First-principles data

## La$_{3}$Sb–amorphous ZrO$_{2}$ interface
r2SCAN with HSE06 band edges results
remark: a learned potential made the glass; doubtful
barrier height Φ$_{Bp}$: 4.39 eV